First-principles data

Q: What does r2SCAN + one-dimensional multiphonon theory with HSE06 coupling give for the As<sub>Si</sub> defect in β-N<sub>4</sub>Si<sub>3</sub> (total magnetic moment 1 μB for q = 0 and 0 μB for q = -1, metastable configuration at q = 0) (remark: it has rearranged away from the named sites; one charge is never the lowest (negative U); from an extrapolated curve; other routes probably dominate; near or past the s-wave limit, so it only shows fast capture; such values missed their lab check badly, and real capture can be far faster)?
A: The direct multiphonon capture cross-section at 300 K (hole capture at charge -1) is 5.1e-14 cm².

Task: estimate the r2SCAN-D4//ωB97X-D3(BJ) result for the gas-phase dissociative ionization e⁻ + StBu → tBu + S⁺ + 2 e⁻ (parent molecule: tert-butanethiyl radical) (remark: not checked against measurements).
Answer: thermochemical threshold energy at 0 K 13.18 eV

Q: What does TASK give for cubic Cu<sub>4</sub>InMg (No. 216) (remark: not checked against measurements)?
A: The product ρλ of resistivity and mean free path (constant mean free path) is 8.80 ×10⁻¹⁶ Ω m².

Task: estimate the ωB97M-V//PBE0-D3(BJ) result for the gas-phase reaction Hf(OH)2 → Hf(OH) + OH (remark: not checked against measurements; spin-orbit coupling is treated only roughly).
Answer: bond dissociation enthalpy at 298 K 552.2 kJ/mol, Gibbs energy of reaction at 298 K and 1 bar 509 kJ/mol, Gibbs energy of reaction at 500 K and 1 bar 479 kJ/mol and Gibbs energy of reaction at 700 K and 1 bar 450 kJ/mol

Q: What does r2SCAN+rVV10 on rescaled PBEsol geometries give for the open step along [11-2] on the (111) surface of Cu (Fm-3m) (unreconstructed, one layer high, from the vicinal (354) surface with terraces 10.1 Å wide) (remark: such dipoles came out smaller than the few measured ones)?
A: The step dipole moment per period (positive if it lowers the work function) is 0.296 D.

Task: estimate the r2SCAN meta-GGA result for the Na<sub>Ga</sub> defect in hexagonal GaN (charge state -2).
Answer: on-site force constant of Na (softest direction) 7.9 eV/Å², on-site force constant of Na (intermediate direction) 9.1 eV/Å² and on-site force constant of Na (stiffest direction) 9.1 eV/Å²

Task: estimate the rev-vdW-DF2//r2SCAN+rVV10 result for the reaction Ru(acac)2(CO)2 → Ru(acac)2(CO)* + CO (Ru(acac)2(CO)2 = bis(acetylacetonato)dicarbonylruthenium) on OH-covered Cu<sub>2</sub>O(100) (5.6 bridging OH per nm²), a model for native Cu oxide (1.43 nm² surface unit cell) (remark: r2SCAN+rVV10 missed its lab check on barriers).
Answer: activation barrier (from the adsorbed state) 1.65 eV and transition-state energy (relative to the separated reactants) 0.80 eV

Q: What does r2SCAN+rVV10//rev-vdW-DF2 give for solid W(dmamp)2(NtBu)2 (P-1 molecular crystal with 2 formula units in the primitive unit cell) (remark: the same calculation in rev-vdW-DF2 missed its lab check on differences between like compounds; melting and decomposition are ignored)?
A: The log10 of the vapor pressure in Pa (25 °C) is -4.9, the log10 of the vapor pressure in Pa (100 °C) is -0.3, the log10 of the vapor pressure in Pa (150 °C) is 1.9, the log10 of the vapor pressure in Pa (200 °C) is 3.6 and the sublimation temperature at a vapor pressure of 1 Torr is 430 K.